First-principles data

Calculations on Pb$_{\mathrm{Ag}}$ (next to 4 Ag, 5 Al and 4 Cu) in Ag$_{3}$Al$_{3}$Cu (I4mm, #107) (1 in 15) with r²SCAN yield a unit-cell edge length a of 2.880 angstrom, a length of lattice vector c of 27.03 angstrom, an average of the 13 shortest interatomic distances from the doping site of 2.982 angstrom and a volume change per atom of 3.474 %.
With r²SCAN, we obtain for Ni$_{\mathrm{Ga}}$ (site 2 of 2) in β-gallium(III) selenide (8.33% Ni) a unit-cell edge length a of 6.712 angstrom, a unit cell dimension b of 11.74 angstrom, a length of lattice vector c of 6.674 angstrom, an average of the 4 shortest interatomic distances from the doping site of 2.355 angstrom and a volume change per atom of -1.087 %.
Calculations on Ni$_{\mathrm{Co}}$ (next to 4 Co, 4 Ru and 4 Ta) in Co$_{3}$Ru$_{3}$Ta$_{2}$ (P4mm, #99) (1 in 12) with r²SCAN yield a unit-cell edge length a of 3.757 angstrom, a length of lattice vector c of 7.461 angstrom, an average of the 12 shortest interatomic distances from the doping site of 2.633 angstrom and a volume change per atom of 0.072 %.
With r²SCAN, we obtain for Ta substituting for Ti in Ti3AlC (Pm-3m) (1 in 24) a unit-cell edge length a of 4.171 angstrom, an average of the 2 shortest interatomic distances from the doping site of 2.140 angstrom and a volume change per atom of 0.285 %.
With PBEsol, we obtain for Ba$_{\mathrm{La}}$ (site 2 of 2) in La$_{3}$ScY$_{12}$ (P4/mmm, #123) (1 in 6) a unit-cell edge length a of 5.015 angstrom, a length of lattice vector c of 20.01 angstrom, an average of the 12 shortest interatomic distances from the doping site of 3.616 angstrom and a volume change per atom of 0.996 %.
With r²SCAN, we obtain for Ni$_{\mathrm{Bi}}$ in Bi$_{4}$Si$_{3}$O$_{12}$ (bismuth orthosilicate) (I$\bar{4}$3d, #220) (1 in 8) a unit-cell edge length a of 10.23 angstrom and a volume change per atom of -2.176 %.
With r²SCAN, we obtain for Y$_{\mathrm{Nb}}$ in A15 triniobium aluminide (Pm$\bar{3}$n, #223) (1 in 24) a unit-cell edge length a of 5.219 angstrom, an average of the 14 shortest interatomic distances from the doping site of 3.127 angstrom and a volume change per atom of 2.072 %.
With r²SCAN, we obtain for Pd$_{\mathrm{Co}}$ in CoFe$_{5}$Pt$_{4}$ (Pmmm, #47) (1 in 4) a unit-cell edge length a of 2.739 angstrom, a unit cell dimension b of 3.627 angstrom, a length of lattice vector c of 13.67 angstrom, an average of the 12 shortest interatomic distances from the doping site of 2.657 angstrom and a volume change per atom of 0.640 %.
With r²SCAN, we obtain for C$_{5}$Ta$_{3}$Zr$_{2}$ (I4/mmm, #139) a unit-cell edge length a of 3.227 angstrom and a length of lattice vector c of 22.77 angstrom.
With HSE06, we obtain for Fe$_{2}$LiN$_{3}$Sr$_{2}$ (C2/c, #15) a unit-cell edge length a of 6.624 angstrom, a unit cell dimension b of 11.46 angstrom and a length of lattice vector c of 6.610 angstrom.
With r²SCAN, we obtain for ordered Ge$_{1.5}$Si$_{2.5}$C$_{3}$ (Cm, #8) a unit-cell edge length a of 10.81 angstrom, a unit cell dimension b of 3.198 angstrom and a length of lattice vector c of 10.06 angstrom.
Calculations on AlMn$_{2}$Ti (Fm$\bar{3}$m, #225) with r²SCAN (remark: doubtful) yield a unit-cell edge length a of 5.988 angstrom.
With r²SCAN, we obtain for AlC$_{2}$Hf$_{3}$ MAX phase (P6$_{3}$/mmc, #194) a unit-cell edge length a of 3.277 angstrom and a length of lattice vector c of 19.60 angstrom. Experimentally, it has a = 3.28, c = 19.66 Å.
With r²SCAN, we obtain for N$_{\mathrm{O}}$ (site 1 of 3) in beta-ytterbium disilicate (4.76% N) a unit-cell edge length a of 6.802 angstrom, a unit cell dimension b of 8.881 angstrom, a length of lattice vector c of 4.776 angstrom, an average of the 2 shortest interatomic distances from the doping site of 1.685 angstrom and a volume change per atom of 0.583 %.
With r²SCAN, we obtain for Au$_{\mathrm{Cu}}$ (site 3 of 4) in AlCu$_{4}$Pt$_{3}$ (R3m, #160) (6.25% Au) a unit-cell edge length a of 2.733 angstrom, a length of lattice vector c of 50.77 angstrom, an average of the 12 shortest interatomic distances from the doping site of 2.667 angstrom and a volume change per atom of 1.207 %.
With r²SCAN, we obtain for Co substituting for Pd in L12 TiPd3 (Pm-3m) (1 in 24) a unit-cell edge length a of 3.881 angstrom, an average of the 12 shortest interatomic distances from the doping site of 2.691 angstrom and a volume change per atom of -0.946 %.